Within GGA-PBE, a neutral Mn vacancy in rutile MnF2 (P42/mnm) (24-atom cell) is found to have a mean outward displacement of first-shell atoms from the defect site of 0.261 angstrom and a largest host-atom relaxation distance of 0.349 angstrom. Within GGA-PBE, a neutral Ti vacancy in cubic AgAuTi₆ (Fm-3m) (32 atoms per supercell) is found to have a mean outward displacement of first-shell atoms from the defect site of -0.051 angstrom and a largest host-atom relaxation distance of 0.098 angstrom. A neutral As vacancy (next to 3 Ga and 1 In) in In3Ga2P3As2 (Cm) (30-atom cell) was studied in r²SCAN, where its mean outward displacement of first-shell atoms from the defect site equals -0.156 angstrom and its largest host-atom relaxation distance equals 0.686 angstrom. Within rev-vdW-DF2, a neutral Se-on-S antisite defect in hexagonal ordered AlSe₀.₅S₀.₅ (P-6m2) (32 atoms per supercell) is found to have a mean outward displacement of first-shell atoms from the defect site of 0.044 angstrom and a largest host-atom relaxation distance of 0.045 angstrom. Within GGA-PBEsol, a neutral Ag-on-Zn antisite in Ag2ZnO4 (I41/amd) (28-atom cell) is found to have a mean outward displacement of first-shell atoms from the defect site of 0.155 angstrom and a largest host-atom relaxation distance of 0.158 angstrom. Within PBE+D3(BJ), a neutral S vacancy (next to 3 Ta) in TaMoS2Se2 (P3m1) (24-atom cell) is found to have a mean outward displacement of first-shell atoms from the defect site of -0.087 angstrom and a largest host-atom relaxation distance of 0.106 angstrom. Within r²SCAN, a neutral O vacancy (6-fold site) in Sr2ZnMoO6 (I4/m) (30-atom cell) is found to have a mean outward displacement of first-shell atoms from the defect site of 0.063 angstrom and a largest host-atom relaxation distance of 0.304 angstrom. A neutral C-on-Si antisite defect (site 2 of 4) in trigonal ordered Sn₀.₂Si₀.₈C (P3m1) (40 atoms per supercell) was studied in GGA-PBEsol, where its mean outward displacement of first-shell atoms from the defect site equals -0.192 angstrom and its largest host-atom relaxation distance equals 0.228 angstrom. A neutral S vacancy (site 1 of 4) in Mo3SnS8 (P-6m2) (36-atom cell) was studied in r²SCAN+D3(BJ), where its mean outward displacement of first-shell atoms from the defect site equals 0.026 angstrom and its largest host-atom relaxation distance equals 0.135 angstrom. Within r²SCAN, a neutral Te-on-S antisite defect in tetragonal ordered ZnS₀.₂₅Se₀.₂₅Te₀.₅ (P-42m) (32 atoms per supercell) is found to have a mean outward displacement of first-shell atoms from the defect site of 0.235 angstrom and a largest host-atom relaxation distance of 0.235 angstrom. A neutral Ge vacancy (site 2 of 2) in alpha-Ge₃N₄ (28 atoms per supercell) was studied in GGA-PBE, where its mean outward displacement of first-shell atoms from the defect site equals 0.047 angstrom and its largest host-atom relaxation distance equals 0.320 angstrom. A neutral Cl vacancy in rhombohedral Cl₃Sc (R-3) (+1.5% biaxial strain in the (0001) plane, 32-atom supercell) was studied in PBE+D3(BJ), where its mean outward displacement of first-shell atoms from the defect site equals 0.422 angstrom and its largest host-atom relaxation distance equals 0.444 angstrom. A neutral Bi vacancy in orthorhombic Bi₂GeO₅ (Cmc2₁) (32 atoms per supercell) was studied in r²SCAN, where its mean outward displacement of first-shell atoms from the defect site equals 0.403 angstrom and its largest host-atom relaxation distance equals 0.869 angstrom. A neutral In vacancy in rock-salt InN (Fm-3m) (32-atom cell) was studied in GGA-PBE, where its mean outward displacement of first-shell atoms from the defect site equals 0.166 angstrom and its largest host-atom relaxation distance equals 0.166 angstrom. Within r²SCAN, a neutral In vacancy in Ac3In (P63/mmc) (24-atom cell) is found to have a mean outward displacement of first-shell atoms from the defect site of 0.064 angstrom and a largest host-atom relaxation distance of 0.139 angstrom. Within GGA-PBEsol, a neutral Bi vacancy in half-Heusler BiLuNi (24 atoms per supercell) is found to have a mean outward displacement of first-shell atoms from the defect site of 0.107 angstrom and a largest host-atom relaxation distance of 0.107 angstrom. Within GGA-PBEsol, a neutral Cd-on-Al antisite defect in rhombohedral ordered Zn₀.₅Cd₀.₅Ga₀.₅Al₁.₅O₄ (R3m) (28 atoms per supercell) is found to have a mean outward displacement of first-shell atoms from the defect site of 0.212 angstrom and a largest host-atom relaxation distance of 0.269 angstrom. A neutral Sn-on-Te antisite defect in rhombohedral CdSeSnTe (R3m) (28 atoms per supercell) was studied in GGA-PBE, where its mean outward displacement of first-shell atoms from the defect site equals -0.054 angstrom and its largest host-atom relaxation distance equals 0.350 angstrom. Within GGA-PBEsol, a neutral P-on-Mo antisite defect (site 2 of 2) in hexagonal MoP (P6₃/mmc) (32 atoms per supercell) is found to have a mean outward displacement of first-shell atoms from the defect site of -0.006 angstrom and a largest host-atom relaxation distance of 0.062 angstrom. A neutral Ta vacancy (site 1 of 3) in tetragonal Al₅Ta₃ (P4/mmm) (32 atoms per supercell) was studied in GGA-PBE, where its mean outward displacement of first-shell atoms from the defect site equals -0.021 angstrom and its largest host-atom relaxation distance equals 0.075 angstrom. A neutral O vacancy (4-fold site) in Be4TeO7 (F-43m) (48-atom cell) was studied in GGA-PBEsol, where its mean outward displacement of first-shell atoms from the defect site equals -0.041 angstrom and its largest host-atom relaxation distance equals 0.041 angstrom. A neutral B-on-Ni antisite defect in tetragonal BLaNNi (P4/nmm) (32 atoms per supercell) was studied in GGA-PBE, where its mean outward displacement of first-shell atoms from the defect site equals -0.169 angstrom and its largest host-atom relaxation distance equals 0.172 angstrom. Within GGA-PBEsol, a neutral Cu vacancy (site 3 of 5) in Cu7Zn (P2/m) (32-atom cell) is found to have a mean outward displacement of first-shell atoms from the defect site of -0.024 angstrom and a largest host-atom relaxation distance of 0.039 angstrom. A neutral Mo-on-S antisite (site 1 of 3) in Mo4S3Se4Te (P3m1) (36-atom cell) was studied in rev-vdW-DF2, where its mean outward displacement of first-shell atoms from the defect site equals -0.234 angstrom and its largest host-atom relaxation distance equals 0.324 angstrom. Within r²SCAN, a neutral Si vacancy (site 2 of 2) in LaSi2TaO8 (I-4m2) (48-atom cell) is found to have a mean outward displacement of first-shell atoms from the defect site of -0.170 angstrom and a largest host-atom relaxation distance of 0.466 angstrom. A neutral Ti vacancy (site 1 of 2) in hexagonal C₂SiTi₄Zn (P-6m2) (32 atoms per supercell) was studied in GGA-PBE, where its mean outward displacement of first-shell atoms from the defect site equals 0.075 angstrom and its largest host-atom relaxation distance equals 0.133 angstrom. A neutral P vacancy in CuPt-ordered Ga2PAs (R3m) (28-atom cell) was studied in r²SCAN, where its mean outward displacement of first-shell atoms from the defect site equals -0.175 angstrom and its largest host-atom relaxation distance equals 0.633 angstrom. Within DFT-LDA, a neutral Cd-on-S antisite defect in cubic CdLu₂S₄ (Fd-3m) (28 atoms per supercell) is found to have a mean outward displacement of first-shell atoms from the defect site of 0.232 angstrom and a largest host-atom relaxation distance of 0.490 angstrom. Within GGA-PBE, a neutral Ga vacancy in GaSb-I (32 atoms per supercell) is found to have a mean outward displacement of first-shell atoms from the defect site of -0.344 angstrom and a largest host-atom relaxation distance of 0.344 angstrom. A neutral Ti vacancy in cubic AlMoTi₂ (Fm-3m) (32 atoms per supercell) was studied in GGA-PBEsol, where its mean outward displacement of first-shell atoms from the defect site equals -0.084 angstrom and its largest host-atom relaxation distance equals 0.141 angstrom. Within rev-vdW-DF2, a neutral Fe vacancy in hexagonal FeTe₄V (P-6m2) (24 atoms per supercell) is found to have a mean outward displacement of first-shell atoms from the defect site of -0.004 angstrom and a largest host-atom relaxation distance of 0.246 angstrom. A neutral P vacancy (site 2 of 2) in trigonal As₂Ga₃P (P3m1) (36 atoms per supercell) was studied in DFT-LDA, where its mean outward displacement of first-shell atoms from the defect site equals -0.227 angstrom and its largest host-atom relaxation distance equals 0.392 angstrom.